- Ga$_2$O$_3$ in the amorphous state, Ga atom (bonded to 4 O; 3.54 Å from the defect) at interstitial H (charge +1; as a hydroxyl; nearest metals Ga at 2.4 Å, Ga at 2.5 Å, Ga at 3.0 Å, Ga at 3.3 Å and Ga at 3.4 Å): DFT (r2SCAN) (remark: such values missed their lab check; a learned potential made the glass) nuclear quadrupole coupling constant C_Q of ⁷¹Ga -18.3 MHz, η$_Q$ 0.32
- free-standing (0001) film of 6 cation layers cut from hexagonal (P-3m1) La2O3, indices based on a 3.9 × 3.9 × 6.1 Å unit cell, bare surfaces: one-shot HSE06 on r2SCAN+rVV10 orbitals and geometries (remark: this method missed its lab check; the k-mesh can miss a band edge) ionisation energy from the bulk band edge (mean of both faces) 6.38 eV
- unsupported (11-20) slab of corundum-type α-Al$_2$O$_3$ (space group R-3c) containing 6 cation layers, indexed with a = 4.8 Å, b = 4.8 Å, c = 13.0 Å, coverage of 2 HCl per 36 Å² on each surface: r2SCAN+rVV10 (remark: not checked against measurements) ⟨d$_{bond}$⟩ in cation layer 1 from the surface (both faces averaged) 1.918 Å, ⟨d$_{bond}$⟩ in cation layer 2 from the surface (both faces averaged) 1.897 Å, ⟨d$_{bond}$⟩ in cation layer 3 from the surface (both faces averaged) 1.899 Å
- tricarbonyl(1,3-cyclohexadiene)ruthenium adsorbed on W(110), with half a layer of O in threefold hollows (2×1), coverage 0.88 per nm², intact: r2SCAN+rVV10 (remark: a bond of the surface opens) total Bader charge summed over the adsorbate atoms, net of nuclear charge -1.43 e, change in surface work function due to the adsorbate -1.01 eV
- single W atom on Se-deficient freestanding monolayer 1T-HfSe$_2$, with a closest pair of Se atoms removed from the top and bottom surfaces: r2SCAN+rVV10 (remark: this method missed its lab check; may not be converged; includes a lasting relaxation of the sheet; the empty opening is metastable) saddle-point energy for passing through, measured from the free-atom limit -4.13 eV, formation energy of the pass-through transition state, referenced to bulk W 4.23 eV, energy of the penetration transition state referenced to the adatom on the pristine sheet -0.11 eV
- an O vacancy with 2 Al in place of 2 Hf beside it near the interface of monoclinic HfO2(001) on amorphous SiO2, 0.7 Å into the monoclinic HfO2 from interface 1: hybrid DFT (HSE06) (remark: one site in one model; shallow levels aren't counted) q$_{stable}$ at E$_F$ = E$_{VBM}$ of monoclinic HfO$_2$ 2 e, stable q for E$_F$ = CBM of monoclinic HfO$_2$ -2 e
- perovskite-phase SrTiO$_3$ with 1 indium and 1 niobium co-substituted for titanium in every 4 formula units, minimum-energy configuration among those sampled, fully optimized, P1 symmetry, a ≤ b ≤ c in pseudocubic notation: PBEsol on r2SCAN+rVV10 geometries (remark: this method missed its lab check) high-frequency dielectric constant along a 5.27, b-axis optical permittivity 5.28, cc component of the high-frequency dielectric tensor ε$_∞$ 5.33
- In/Ta-codoped ZrO$_2$ in the antipolar Pbca phase, 3.12 cation% In and 3.12 cation% Ta, cell and ions relaxed to zero stress, single Zr$_{30}$InTaO$_{64}$ SQS cell: r2SCAN+rVV10 volume per cation site 33.58 Å3
- amorphous In-Ga oxide (In:Ga = 2:1), O atom (neighbours Ga at 1.88 Å (which has 4 O), Ga at 1.90 Å (4 O), In at 2.13 Å (5 O); 2.63 Å from the defect) at interstitial H (charge -1; as H on metal; nearest metals In at 1.9 Å, Ga at 2.4 Å, In at 2.6 Å, Ga at 2.9 Å and In at 3.0 Å): r2SCAN ΔSCF (remark: not checked against measurements; a learned potential made the glass; usually not the lowest form at this charge; without the cell's charged background, about 0.2 eV higher per unit of positive charge) O 1s BE shift vs. mean O BE of the defect-free film 0.08 eV
- reactant complex of the gas-phase reaction HfCpCl3 + Si(OSiH3)3 → HfCpCl2 + SiCl(OSiH3)3, doublet; second reactant: a molecular model of an E′ centre, which is a threefold Si with an unpaired electron; surface modeled: silica: PBE0-D3(BJ)//ωB97X-D3(BJ) (remark: not checked against measurements; strong spin-orbit coupling is left out) ΔH(298 K) relative to separated reactants -63.2 kJ mol⁻¹
- electron-impact dissociative attachment of COBr$_2$ gas forming COBr and Br⁻: r2SCAN-D4//ωB97X-D3(BJ) (remark: not checked against measurements) E$_{th}$ (thermochemical, 0 K) -0.82 eV
- gas-phase reaction BH2F → BH2 + F: a collision-limit estimate on PBE0-D3(BJ) (remark: not checked against measurements) upper limit of log10 k∞ (k∞ in s⁻¹) at 200 °C -59.4, upper limit of log10 k∞ (k∞ in s⁻¹) at 300 °C -46.0, upper limit of log10 k∞ (k∞ in s⁻¹) at 400 °C -36.6
- the gas-phase reaction ZrCpCl3 → ZrCpCl2 + Cl: PBE0-D3(BJ) length of the Zr-Cl bond to the dissociating ligand before dissociation 2.355 Å, total Wiberg-Mayer bond order to the leaving ligand 0.98, relaxed stretching force constant of the bond being broken 215 N/m, q$_{Bader}$(leaving ligand) in the reactant -0.63 e, bond snapping energy (electronic, unrelaxed fragments) 495 kJ mol⁻¹
- an isolated pair of neutral Rb and Cd atoms, lowest electronic state found, positive if the Cd end is positive: scalar-relativistic r2SCAN dipole at 0.3 Å internuclear separation -0.14 D, dipole at 0.35 Å internuclear separation -2.22 D, dipole at 0.4 Å internuclear separation -0.76 D, dipole at 0.45 Å internuclear separation 1.81 D, dipole at 0.5 Å internuclear separation -1.78 D, dipole at 0.6 Å internuclear separation -4.13 D
- interstitial O at the coincidence interface of NiAl(110) with O-terminated α-quartz SiO2(0001), most stable interstitial site, one solute atom per 1.74 nm², matched at 15:8 surface cells, rotated by 30°, SiO2 strained by 2.9% and 0.8%: DFT (r2SCAN) (remark: not checked against measurements; an idealized interface, with no sites tried inside the SiO2; the partner has distorted) segregation energy, E$_{seg}$, with the solute at an interstitial site in bulk NiAl as reference (negative for attraction) -3.33 eV
- threefold-coordinated N with a dangling bond (bonded to three Ga) near SiO$_2$/GaN interfaces on polar GaN faces, 1.0 Å into the GaN from interface 2, the N face, (000-1), of GaN against SiO2, total charge 0, reaction: N• + H2 → N-H + H: RPBE (remark: one path at one site in one model; the reactants have a lower arrangement; not checked against measurements) energy of the initial state with respect to the neutral dangling bond plus free H$_2$ 1.08 eV